hexagonal Pd₂Si (space group P-62m, no. 189); r2SCAN; average Bader atomic charge, Pd -0.38 e